Task: estimate the PET-MAD-S 1.6 (machine-learned potential) result for Y$_{3}$Sc$_{3}$AsTe$_{5}$ (Cm).
Answer: compression modulus 58 GPa

Q: What does DFT (PBEsol) give for YPt$_{2}$NiGa$_{4}$ (R$\bar{3}$m)?
A: The compression modulus is 128 GPa.

Q: What does PET-OMat-S (machine-learned potential) give for YLuCu$_{2}$Si$_{2}$ (P$\bar{6}$m2)?
A: The compression modulus is 95 GPa.

Q: What does DFT (PBEsol) give for CsSnBiBr$_{6}$ (P312)?
A: The compression modulus is 9 GPa.

Task: estimate the PET-OMat-S (machine-learned potential) result for TiMn$_{4}$Mo (F$\bar{4}$3m).
Answer: compression modulus 205 GPa

Q: What does DFT (r2SCAN) give for LaB2C (R-3m)?
A: The compression modulus is 142 GPa.

Q: What does MACE-MPA-0 (machine-learned potential) give for Rb2Li2ZrS4 (C2)?
A: The compression modulus is 15 GPa.

Task: estimate the DFT (r2SCAN) result for ZrRuFeGe (F$\bar{4}$3m).
Answer: compression modulus 211 GPa